Simulation summary

Pt substituting for Ag (10-fold site) in CaAg6Ga4 (space group P-6m2) (1 in 18) was studied in r²SCAN, where its average DOS within approximately ±0.4 eV of the Fermi level equals 0.348 states/eV per atom.

Within r²SCAN, tellurium substituting for antimony (site 2 of 2) in In4Ga4As5Sb3 (space group Amm2, No. 38) (substitution level 1/6) is found to have a unit-cell parameter a of 4.299 Å, a b lattice parameter of 8.619 Å, a lattice parameter c of 24.32 Å, an average of the 4 shortest interatomic distances from the doping site of 2.823 Å and a lattice volume change on a per-atom basis of 1.014 %.

Within DFT-LDA, a (001)-cut slab of TiTaSn (approx. thickness 7 Å, Sb instead of the outermost Sn) is found to have a workfunction of 3.50 eV.

Within HSE03, the Nb5Mo4Al(110) surface (space group P4/mmm, No. 123) (6.9 Å thick film) is found to have a calculated E_gap of 0.00 eV.

the SrPtAl2Si(100) surface (space group I4mm, No. 107) (8.4 Å thick film) was studied in SCAN+rVV10 (remark: doubtful: it includes the strain energy of another functional's geometry), where its surface energy σ equals 1.36 J m-2.

Within r²SCAN, the Ti3Cu4Ge2(10-10) surface (space group P-62m, No. 189) (15.9 Å thick film) is found to have a surface energy σ of 2.04 J m-2.

the Mg4IrPtAl2(11-20) surface (space group P-6m2, No. 187) (8.6 Å thick film) was studied in GGA-PBEsol, where its average DOS within approximately ±0.2 eV of the Fermi level equals 0.571 states/eV per atom.

the Sr2PdO4(010) surface (space group Pbam, No. 55) (14.6 Å thick film) was studied in OFR2, where its electron affinity χ equals 2.79 eV.

The (100) surface plane of Gd2Te3 (gadolinium(III) telluride) (space group Pnma, No. 62) (11.9 Å thick film) was studied in r²SCAN, where its IP equals 6.13 eV.

Within r2SCAN+SOC, the (110) surface of Au2AgZn (space group P4/mmm) (8.3 Å film) is found to have a surface energy σ of 1.01 J m-2.

A neutral Ge vacancy (site 1 of 2) in Ba2CuGe3 (space group Fmmm) (24-atom cell) was studied in HSE12, where its average DOS within approximately ±0.4 eV of the Fermi level equals 0.258 states/eV per atom.

Within r²SCAN, the BeCdSe2(100) surface (space group Pmn21, No. 31) (11.7 Å thick film) is found to have a calculated E_gap of 2.52 eV.

Ba4SbI5 (space group C2/m, No. 12) was studied in GGA-PBEsol, where its average volume per atom equals 48.6 Å^3/atom.

Within r²SCAN, WIrO4 (space group Cmmm) is found to have an average volume per atom of 11.1 Å^3/atom.

Within PBEsol+DMFT, Mn2Fe5Co (space group I4mm, No. 107) is found to have a maximum long-time d-shell magnetic moment in the paramagnetic phase of 2.164 μ_B and a largest equal-time local magnetic moment of any d shell of 2.789 μ_B.

Within GGA-PBEsol, Ca2AlCrF10 (space group P-1, No. 2) is found to have an E_f of -3.47 eV per atom.

A (010) film of Ca2VO4 (about 14 Å thick (on the ordered crystal's own axes), with Mg for the outermost Ca) was studied in HSE12s, where its net spin moment equals 0.14 μ_B/atom.

Within TPSS, CrAsTe (space group Pca21, No. 29) is found to have a calculated E_gap of 0.67 eV.

Within GGA-PBEsol, the KNaMoO2F4(100) surface (space group P4/nmm, No. 129) (12.0 Å thick film) (remark: doubtful: the cells may differ in a second way, such as a distortion that only some of them made, so their differences needn't come from the stated change) is found to have a surface energy σ of 0.08 J m-2.

A 2D form of ordered HfSe1.2Te0.8 (space group Cm, No. 8) (number of layers: 1) was studied in vdW-DF2, where its IP equals 5.11 eV.

A neutral cesium vacancy in Cs2CuMnCl6 (space group I4/mmm, No. 139) (30-atom supercell, referenced to the pure elements) was studied in DFT-LDA (remark: doubtful: it includes the strain energy of another functional's geometry), where its energy of formation equals 4.61 eV.

Within DFT-LDA, the ScPdP(001) surface (space group Pnma, No. 62) (7.4 Å thick film) (remark: doubtful: it includes the strain energy of another functional's geometry) is found to have a surface energy σ of 2.21 J m-2.

the CdSn4Te5(100) surface (space group I4/m, No. 87) (9.8 Å thick film) was studied in r²SCAN (remark: doubtful: it includes the strain energy of another functional's geometry), where its surface energy σ equals 0.24 J m-2.

Within r²SCAN, V substituting for Mo in Ti2MoPd (space group P4/mmm) (1 in 8) is found to have an average DOS within approximately ±0.4 eV of the Fermi level of 0.737 states/eV per atom.